The reaction Al(C2H5)* + F* + Zn(C2H5)2(g) → Al(C2H5)2* + ZnF(C2H5)(g) at a top Al atom (originally bonded to 3 O and 3 F) on fluorinated α-Al2O3(0001), with 15.3 F per nm² (1.37 nm² cell) was studied in ωB97M-V//r2SCAN+rVV10 (remark: not checked against measurements), where its reaction energy of the ligand's uptake equals 2.18 eV.
The reaction Al(CH3)* + F* + CH4(g) → Al(CH3)2* + HF(g) at a top Al atom (originally bonded to 4 F and 2 O) on amorphous AlOF model (rebuilt surface structure, A_cell = 1.39 nm²) was studied in HSE06-D3(BJ)//r2SCAN+rVV10 (remark: not checked against measurements; a state may be metastable; one site of one small amorphous model), where its reaction energy of the ligand's uptake equals 2.76 eV.
Within RPBE//r2SCAN+rVV10, the reaction Ti(hfac)3* + Hhfac(g) → Ti(hfac)4* + H* (on O) at a top Ti atom (originally bonded to 5 O) on clean rutile TiO2(110) surface (1.15 nm² surface cell) (remark: not checked against measurements; a state may be metastable; crowded by its periodic images; sensitive to the slab's thickness) is found to have a reaction energy of the ligand's uptake of 0.96 eV.
The reaction Ga(NMe2)2* + F* + Ga(NMe2)3(g) → Ga(NMe2)3* + GaF(NMe2)2(g) at a top Ga atom (originally bonded to 5 F) on GaF3(01-12), fivefold site (2.01 nm² surface cell) was studied in rev-vdW-DF2//r2SCAN+rVV10 (remark: not checked against measurements; a state may be metastable), where its reaction energy of the ligand's uptake equals -0.46 eV.
Within HSE06-D3(BJ)//r2SCAN+rVV10, the reaction Zr* + F* + SiBr4(g) → ZrBr* + SiFBr3(g) at a top Zr atom (originally bonded to 6 F) on β-ZrF4(-111) (1.80 nm² cell) (remark: not checked against measurements) is found to have a reaction energy of the ligand's uptake of -0.24 eV.
Within HSE06-D3(BJ)//r2SCAN+rVV10, the reaction HfBr* + F* + HBr(g) → HfBr2* + HF(g) at a top Hf atom (originally bonded to 6 F) on amorphous HfF4 (1.39 nm² cell) (remark: not checked against measurements; one site of one small amorphous model) is found to have a reaction energy of the ligand's uptake of 0.13 eV.
Within r2SCAN+rVV10, the reaction Hf* + CH3CN(g) → Hf(CH3CN)* at a top Hf atom (originally bonded to 4 O and 3 Cl) on chlorinated monoclinic HfO2(-111), with 9.2 Cl per nm² (1.31 nm² cell) (remark: not checked against measurements; includes the strain of a crowded layer; may include a rearrangement of the surface) is found to have a reaction energy of the ligand's uptake of -1.33 eV.
Within rev-vdW-DF2//r2SCAN+rVV10, the reaction Zr(HCOO)3* + F* + HCOOH(g) → Zr(HCOO)4* + HF(g) at a top Zr atom (originally bonded to already come out onto the surface, 6.4 Å from its site, and has 6 F) on F-covered monoclinic ZrO2(-111), 18.0 F atoms/nm² (rebuilt surface structure, A_cell = 1.33 nm²) (remark: not checked against measurements; includes a rearrangement of the surface; the surface has many rebuilt forms, and lower ones may exist; the surface is metastable, as it has a lower form) is found to have a reaction energy of the ligand's uptake of 0.04 eV.
Within rev-vdW-DF2//r2SCAN+rVV10, the reaction Hf(acac)3* + F* + Hacac(g) → Hf(acac)4* + HF(g) at the added Hf atom (originally bonded to 6 F) on HfF4(100) + 1 HfF4 unit (1.52 nm² surface cell) (remark: not checked against measurements; a state may be metastable; crowded by its periodic images) is found to have a reaction energy of the ligand's uptake of 0.68 eV.
Within r2SCAN+rVV10, the reaction Li* + NMe3(g) → Li(NMe3)* at a top Li atom (originally bonded to 5 F) on (100) surface of LiF (1.18 nm² surface cell) (remark: not checked against measurements) is found to have a reaction energy of the ligand's uptake of -0.58 eV.
The reaction Ga(CF3COO)* + CF3COOH(g) → Ga(CF3COO)2* + H* (on O) at a top Ga atom (originally bonded to 3 O) on clean β-Ga2O3(010) (1.37 nm² surface cell) was studied in r2SCAN+rVV10 (remark: not checked against measurements; a state may be metastable; the surface is metastable, as it has a lower form), where its reaction energy of the ligand's uptake equals -3.16 eV.
Within rev-vdW-DF2//r2SCAN+rVV10, the reaction Mg* + Cl* + HBr(g) → MgBr* + HCl(g) at a top Mg atom (originally bonded to 5 Cl) on (10-14) surface of MgCl2 (1.56 nm² surface cell) (remark: not checked against measurements) is found to have a reaction energy of the ligand's uptake of 0.01 eV.
Within rev-vdW-DF2//r2SCAN+rVV10, the reaction Mn* + Hacac(g) → Mn(acac)* + H* (on O) at a top Mn atom (originally bonded to 5 O) on clean MnO(100) (1.35 nm² surface cell) (remark: not checked against measurements) is found to have a reaction energy of the ligand's uptake of -1.25 eV.
Within rev-vdW-DF2//r2SCAN+rVV10, the reaction In(acac)2* + F* + Sn(acac)2(g) → In(acac)3* + SnF(acac)(g) at a top In atom (originally bonded to 3 O and 3 F) on F-terminated bixbyite In2O3(111) (3.4 F nm⁻²) (1.78 nm² surface cell) (remark: not checked against measurements; a state may be metastable) is found to have a reaction energy of the ligand's uptake of 0.50 eV.
The reaction Sc(acac)2* + Hacac(g) → Sc(acac)3* + H* (on O) at a top Sc atom (originally bonded to 5 O) on pristine bixbyite Sc2O3(111) surface (1.67 nm² surface cell) was studied in ωB97M-V//r2SCAN+rVV10 (remark: not checked against measurements; a state may be metastable; the last uptake includes an O atom's return to its site), where its reaction energy of the ligand's uptake equals -0.95 eV.
Within rev-vdW-DF2//r2SCAN+rVV10, the reaction Mo(acac)* + Hacac(g) → Mo(acac)2* + 0.5 H2(g) at the added Mo atom (originally bonded to 4 Mo) on Mo(110) with an adatom (1.75 nm² surface cell) (remark: not checked against measurements; a state may be metastable) is found to have a reaction energy of the ligand's uptake of -3.91 eV.
The reaction Cu(CH3COO)* + CH3COOH(g) → Cu(CH3COO)2* + 0.5 H2(g) at the added Cu atom (originally bonded to 3 Cu) on Cu(111) with an adatom (1.37 nm² surface cell) was studied in r2SCAN+rVV10 (remark: not checked against measurements), where its reaction energy of the ligand's uptake equals -0.93 eV.
The reaction La(Me2amd)2* + F* + H(Me2amd)(g) → La(Me2amd)3* + HF(g) (Me2amd = N,N'-dimethylacetamidinate) at a top La atom (originally bonded to 9 F) on (0001) surface of LaF3 (1.33 nm² surface cell) was studied in ωB97M-V//r2SCAN+rVV10 (remark: not checked against measurements; a state may be metastable; crowded by its periodic images), where its reaction energy of the ligand's uptake equals 2.12 eV.
Within ωB97M-V//r2SCAN+rVV10, the reaction Al* + NH3(g) → Al(NH3)* at the added Al atom (originally bonded to 5 F) on α-AlF3(01-12) with a single AlF3 ad-unit (1.92 nm² surface cell) (remark: not checked against measurements; a state may be metastable) is found to have a reaction energy of the ligand's uptake of -1.09 eV.
Within RPBE//r2SCAN+rVV10, the reaction Y(CH3)* + F* + CH4(g) → Y(CH3)2* + HF(g) at a top Y atom (originally bonded to 3 O and 3 F) on F-terminated bixbyite Y2O3(111) (3.1 F nm⁻²) (1.94 nm² surface cell) (remark: not checked against measurements; a state may be metastable) is found to have a reaction energy of the ligand's uptake of 3.13 eV.
Within r2SCAN+rVV10, the reaction Hf* + F* + HCl(g) → HfCl* + HF(g) at a top Hf atom (originally bonded to 6 F) on amorphous HfOF2 (1.39 nm² cell) (remark: not checked against measurements; one site of one small amorphous model) is found to have a reaction energy of the ligand's uptake of 0.26 eV.
The reaction Zn* + F* + HCl(g) → ZnCl* + HF(g) at the added Zn atom (originally bonded to 5 F) on ZnF2(110) + 1 ZnF2 unit (1.65 nm² surface cell) was studied in HSE06-D3(BJ)//r2SCAN+rVV10 (remark: not checked against measurements), where its reaction energy of the ligand's uptake equals -0.53 eV.
Within r2SCAN+rVV10, the reaction Zn(hfac)* + F* + Hhfac(g) → Zn(hfac)2* + HF(g) at a top Zn atom (originally bonded to 4 F and 1 O) on fluorinated wurtzite ZnO(10-10), with 11.9 F per nm² (1.34 nm² cell) (remark: not checked against measurements; the surface is metastable, as it has a lower form) is found to have a reaction energy of the ligand's uptake of -0.62 eV.
Within ωB97M-V//r2SCAN+rVV10, the reaction Ni* + en(g) → Ni(en)* (en = ethylenediamine) at a top Ni atom (originally bonded to 5 Cl) on (10-14) surface of NiCl2 (1.44 nm² surface cell) (remark: not checked against measurements) is found to have a reaction energy of the ligand's uptake of -2.23 eV.
The reaction Y(hfac)* + F* + Hhfac(g) → Y(hfac)2* + HF(g) at a top Y atom (originally bonded to 8 F) on (010) surface of YF3 (1.66 nm² surface cell) was studied in HSE06-D3(BJ)//r2SCAN+rVV10 (remark: not checked against measurements; a state may be metastable), where its reaction energy of the ligand's uptake equals -0.03 eV.
Within RPBE//r2SCAN+rVV10, the reaction Co(CO)2* + CO(g) → Co(CO)3* at the added Co atom (originally bonded to 3 Co) on Co(0001) with an adatom (1.31 nm² surface cell) (remark: not checked against measurements; a state may be metastable) is found to have a reaction energy of the ligand's uptake of -0.77 eV.